Simulation summary

RPBE+D4 gives S substituting for Al at the coincidence interface of Al-terminated θ-CuAl2(001) with two sheets of graphene (one solute atom per 1.08 nm², matched at 3:20 surface cells, rotated by 15°, graphene strained by 3.5% and -0.4%) (remark: not checked against measurements; an idealized interface, with no sites tried inside the graphene; the solute relaxes over 1 Å off that site) a min E_seg vs. substitutional solute in bulk CuAl2 (E_seg < 0: segregation favored) of -1.29 eV.
r2SCAN meta-GGA predicts that zinc substituted for aluminum at the (101)[010] symmetrical tilt grain boundary in theta-CuAl2 (X_Al substitutional at the GB, distance to GB plane 2.4 Å, one X atom per 0.92 nm²) (remark: not checked against measurements; a lower structure of the clean boundary exists) has a segregation energy relative to a substitutional site in bulk CuAl2 (negative = favorable segregation) of -0.08 eV.
DFT (PBEsol) gives Cl substituting for Cu at the coincidence interface of Al-terminated θ-CuAl2(001) with Ti(0001) (interfacial solute density of one atom per 1.08 nm², 3:15 surface cells in coincidence at 15°, titanium layer strained by 0.1% and -3.6%) (remark: not checked against measurements; an idealized interface, with no sites tried inside the Ti; the partner has distorted; the interface was relaxed in a higher electronic state; the solute relaxes over 1 Å off that site) a min E_seg vs. substitutional solute in bulk CuAl2 (E_seg < 0: segregation favored) of -2.48 eV.
r2SCAN meta-GGA predicts that S substituting for Cu at the coincidence interface of Al-terminated θ-CuAl2(001) with O-terminated α-quartz SiO2(0001) (substituting for Cu 1.2 Å from the interface plane, one solute atom per 1.08 nm², matched at 3:5 surface cells, rotated by 15°, SiO2 strained by 3.5% and -0.4%) (remark: not checked against measurements; an idealized interface, with no sites tried inside the SiO2; the partner has distorted; the solute relaxes over 1 Å off that site) has a segregation energy relative to a substitutional site in bulk CuAl2 (negative = favorable segregation) of -2.01 eV.
r2SCAN meta-GGA gives Cl substituting for Al at the metastable form of the coincidence interface of Al-terminated θ-CuAl2(001) with Ta-terminated WC-type TaN(0001) (substituting for Al 0.6 Å from the interface plane, one solute atom per 1.08 nm², matched at 3:15 surface cells, rotated by 15°, TaN strained by 0.1% and -3.7%) (remark: not checked against measurements; an idealized interface, with no sites tried inside the TaN; the clean interface may be only metastable) a segregation energy relative to a substitutional site in bulk CuAl2 (negative = favorable segregation) of -0.14 eV.